{"compound": "AlBaFGe", "space_group": "#129", "system": "neutral fluorine monovacancy (VF), 32-atom cell, from the pure elements", "method": "PBEsol+D3(BJ)", "remark": "doubtful: it includes the strain energy of another functional's geometry", "formation energy [eV]": 5.5}
{"compound": "O₁₂PbSnSr₈", "space_group": "#148", "method": "MN15", "remark": "doubtful: it includes the strain energy of another functional's geometry", "energy of mixing from Sr4SnO6 and Sr4PbO6 in the R-3c structure [meV/atom]": 0.427}